DFT results

ordered Ta₀.₅Nb₀.₅N (space group #174), (0001) in-plane biaxial strain of +3%, no out-of-plane cell relaxation | DFT-PBEsol | DOS near EF (about ±0.4 eV) 0.139 states/eV per atom | energy relative to the unstrained structure 43.02 meV per atom | ⟨σ∥⟩ (tension positive) 19.77 GPa
Zr₄SiC (space group #74) | DFT-PBEsol | DOS near EF (about ±0.4 eV) 0.656 states/eV per atom
Nb₂CN (space group #227) | DFT-PBE | DOS near EF (about ±0.4 eV) 0.360 states/eV per atom
ScB7N8 (space group Imm2) | DFT (LDA) (remark: doubtful) | DOS near EF (about ±0.4 eV) 0.089 states/eV per atom
PtCo₂NiSi₈ (space group #123), under an applied pressure of 4 GPa | DFT-PBEsol | DOS near EF (about ±0.4 eV) 0.222 states/eV per atom
TiW₂MoS₈ (space group #25) | PBE+D3(BJ) | DOS near EF (about ±0.4 eV) 0.274 states/eV per atom
AlP₂N₃ (space group #12), +0.5% (001) biaxial strain | vdW-DF-C09 (remark: doubtful) | DOS near EF (about ±0.4 eV) 0.157 states/eV per atom
TiNb₂N₃ (space group #15) | DFT-r2SCAN | DOS near EF (about ±0.4 eV) 0.373 states/eV per atom | energy per atom referenced to the C2/m atomic arrangement 5.171 meV per atom